DFT results

Task: estimate the r2SCAN+rVV10 result for a 6-atom Sn cluster on monolayer WS2 (lowest flat-lying form) (remark: the flat form isn't level).
Answer: shortest Sn-Sn distance within the cluster 2.78 Å, shortest distance to a surface S atom 2.91 Å, net Bader charge on the cluster 0.47 e, net Hirshfeld spin moment on the cluster 0.0 μB and adhesion energy against the free cluster frozen in this shape (positive if bound) 1.41 eV